DFT results

We ran HISS on V_O with added Se near the a-Al$_{2}$O$_{3}$/a-InGaZnO$_{4}$ interface (at a depth of 0.2 Å in amorphous InGaZnO$_{4}$ from interface 1) (remark: one site in one model; a lower structure may be missing; the passivant doesn't stay bonded at the defect; includes a wider rearrangement of the stack; its depth differs with its charge; not checked against measurements) and found that its binding energy (positive if bound) relative to a free Se atom (Fermi level at mid-gap of amorphous InGaZnO4) is 3.40 eV.